DFT results

r2SCAN run on Ir2TaYSb2 (Pmn21), (010)-oriented surface, thickness t = 9.0 Å (remark: doubtful: the gap is so narrow that the bands may be crossed or inverted) finished: calculated band gap = 0.0 eV
mBEEF run on PdPt2B (Cmcm) finished: calculated band gap = 0.0 eV